DFT results

amorphous InGaZnO4 with 6.9 OH per nm², surface Ga atom (bonded to 4 O, and to O of the adsorbate; 1.1 Å below the adsorbate-free surface's top heavy atom) beside the adsorbed product of the step O-TiCl3* + H2O → O-TiCl2(OH)* + HCl (earlier: TiCl4 binds at O-H and loses Cl as HCl), coverage 0.86 per nm² / HSE06 ΔSCF on r2SCAN+rVV10 geometries (remark: its lab check passed, but had no case like this; one small patch, and a learned potential made the glass; the surface is metastable, as it has a lower form; its calibration, in a metal, may not carry over; the product may have lower forms) / Ga 2p3/2 core ionization energy (relative to the vacuum level of the surface with no adsorbate, calibrated using one experimental peak): 1122.28 eV
bare Si$_{0.5}$Ge$_{0.5}$(100) in the p(2×2) buckled-dimer reconstruction, Ga atom (in C4H10Ga; bonded to 2 C, and to Ge of the surface) of reacted GaEt3 (split into C4H10Ga (on Ge) and C2H5 (on Si)), 0.82 nm⁻² coverage / HSE06 ΔSCF on r2SCAN+rVV10 geometries (remark: its lab check passed, but had no case like this; one random arrangement of the alloy; its calibration, in a metal, may not carry over; other products may be lower) / Ga 2p3/2 core ionization energy (relative to the vacuum level of the surface with no adsorbate, calibrated using one experimental peak): 1121.93 eV
pristine cobalt (0001) substrate, Ga atom (bonded to 3 C, and to 3 Co of the surface) of intact adsorbed GaMe3, 1.19 nm⁻² coverage / PBEsol ΔSCF on r2SCAN+rVV10 geometries (remark: its lab check passed, but had no case like this; its calibration, in a metal, may not carry over; at best metastable, as a reacted form is lower) / Ga 2p3/2 core-level binding energy relative to E$_F$ (calibrated against one experimental peak): 1115.66 eV
bare β-Ga2O3(010), surface Ga atom (bonded to 3 O, and to Cl of the adsorbate; 0.1 Å below the adsorbate-free surface's top heavy atom; Ga-O 1.81 to 1.87 Å, Ga-adsorbate Cl 2.31 Å) beside reacted SiMe3Cl (split into C3H9Si (on O) and Cl (on Ga)), coverage 0.73 per nm² / r2SCAN ΔSCF on r2SCAN+rVV10 geometries (remark: its lab check passed, but had no case like this; the surface is metastable, as it has a lower form; its calibration, in a metal, may not carry over; other products may be lower) / Ga 2p3/2 core ionization energy (relative to the vacuum level of the surface with no adsorbate, calibrated using one experimental peak): 1124.00 eV